First-principles data

A surface Ti atom (bonded to 8 Si, and to F of the adsorbate; 0.1 Å above the adsorbate-free surface's top heavy atom) beside intact adsorbed MoF6 on bare C54-phase TiSi₂(001) (coverage 0.64 per nm²) was studied in r2SCAN+rVV10 (remark: the thin slab distorts; the surface is metastable, as it has a lower form; partly dissociated, with a bond stretched by over 18%; at best metastable, as a reacted form is lower; a bond of the surface opens), where its smallest bonded Ti–Si distance equals 2.56 Å, its distance from Ti to its farthest bonded Si neighbor equals 2.96 Å and its substrate–adsorbate bond distance d(Ti–F) equals 2.10 Å.